Computed values

| Formula | System | Functional | Remark | Fermi-contact hyperfine coupling a for silicon-29 [MHz] | Axial component b of the ²⁹Si hyperfine tensor (A∥ = a + 2b) [MHz] |
|---|---|---|---|---|---|
| Si | Mn interstitial defect (Mnᵢ), charge +2, spin 5/2, about Td symmetry, nucleus: Si with 4 Si at 2.35 to 2.43 Å and 1 Mn at 2.48 Å, 2.48 Å from the atom with the most spin, mean of 4 alike | r2SCAN on HSE06 geometries | the isotropic part lacks core polarization | 1.81 | 1.21 |